1. Zr₂GaC in P6₃/mmc: WC density of states within about 0.2 eV of the Fermi level 0.359 states/eV per atom, energy relative to the R3m structure -26.08 meV/atom
2. Sc₂HfPd in P4/mmm, cell parameters taken from Sc₂HfCu: r2SCAN resistivity from phonons at 300 K (in the basal plane) 40.44 μΩ cm, resistivity from phonons at 300 K (along c) 66.11 μΩ cm, electron-phonon coupling constant λ 0.785, electrons' mean free path at 300 K 3.011 nm
3. ordered Ba₀.₅Sr₀.₅Cd₂ZnAg in Amm2: r2SCAN volume 24.8 Å³ per atom
4. BAl₃P₃Sb in Amm2: HSE06 electron effective mass 0.34 electron masses